Simulation summary

Calculations on the Zn-vacancy pair (Zn_Si–V_Si) in silicon-I (charge -2, spin 1, about C3v symmetry, nucleus: Si with 4 Si at 2.36 to 2.37 Å, 3.99 Å from the atom with the most spin, mean of 3 alike) with PBEsol on HSE06 geometries (remark: the isotropic part lacks core polarization) yield a ²⁹Si isotropic hyperfine coupling constant of -9.03 MHz and an anisotropic ²⁹Si hyperfine constant b (A∥ = a + 2b) of -1.27 MHz.
Calculations on the O-vacancy pair (O_C–V_Si) in 4H-silicon carbide (4H polytype, charge 0, spin 1, on the hexagonal site of C and the quasi-cubic site of Si, about Cs symmetry, nucleus: Si with 4 C at 1.84 to 1.90 Å, 1.84 Å from the atom with the most spin, mean of 2 alike) with PBEsol on HSE06 geometries (remark: the isotropic part lacks core polarization) yield a ²⁹Si isotropic hyperfine coupling constant of 8.42 MHz and an anisotropic ²⁹Si hyperfine constant b (A∥ = a + 2b) of -0.71 MHz.
With PBEsol on HSE06 geometries, we obtain for an O-on-N substitution in β-silicon nitride (charge -2, spin 1/2, on the N site with 3 Si at a mean 1.74 Å, about C1 symmetry, nucleus: Si with 4 N at 1.71 to 1.74 Å, 5.1 Å from the atom with the most spin) (remark: this charge is never the stable one; the isotropic part lacks core polarization) a ²⁹Si isotropic hyperfine coupling constant of -34.1 MHz and an anisotropic ²⁹Si hyperfine constant b (A∥ = a + 2b) of -1.51 MHz.
Calculations on a Ti-on-Si substitution in sinoite (disilicon dinitride oxide) (charge -1, spin 1/2, about C1 symmetry, nucleus: Si with 1 O at 1.64 Å and 3 N at 1.67 to 1.75 Å, 2.99 Å from the atom with the most spin) with r2SCAN on HSE06 geometries (remark: the isotropic part lacks core polarization) yield a ²⁹Si isotropic hyperfine coupling constant of -24.1 MHz and an anisotropic ²⁹Si hyperfine constant b (A∥ = a + 2b) of -1.00 MHz.
With r2SCAN on HSE06 geometries, we obtain for the vacancy-H pair (V_Si–Hᵢ) in alpha-quartz silica (charge 0, spin 1/2, about C1 symmetry, nucleus: Si with 4 O at 1.59 to 1.71 Å, 2.46 Å from the atom with the most spin) (remark: the isotropic part lacks core polarization) a ²⁹Si isotropic hyperfine coupling constant of 12.1 MHz and an anisotropic ²⁹Si hyperfine constant b (A∥ = a + 2b) of 0.62 MHz.
With r2SCAN on HSE06 geometries, we obtain for a Cu-on-Si substitution in zinc-blende SiGe (an ordered alloy, charge -2, spin 1/2, about Cs symmetry, nucleus: Si with 4 Ge at 2.40 to 2.41 Å, 6.12 Å from the atom with the most spin, mean of 2 alike) (remark: the isotropic part lacks core polarization) a ²⁹Si isotropic hyperfine coupling constant of -9.75 MHz and an anisotropic ²⁹Si hyperfine constant b (A∥ = a + 2b) of -1.69 MHz.